DFT results

We ran r2SCAN meta-GGA on an N dangling bond (backed by three Ga) with Se in place of the N near the interface of Al2O3 on GaN(0001) (d = 1.3 Å into GaN, interface 2: N-polar GaN(000-1)/Al2O3) (remark: one site in one model; not checked against measurements) and found that its passivation reaction energy (negative if exothermic) exchanging atoms with trigonal Se and N2 molecules (Fermi level at mid-gap of GaN) is -0.76 eV.
We ran HISS on an N dangling bond (backed by two Si) with Se in place of the N near the interface of SiO2 on Si3N4 (z = 6.0 Å into amorphous Si3N4, with z = 0 at interface 2) (remark: one site in one model; not checked against measurements) and found that its passivation reaction energy (negative if exothermic) exchanging atoms with trigonal Se and N2 molecules (Fermi level at mid-gap of amorphous Si3N4) is 0.76 eV.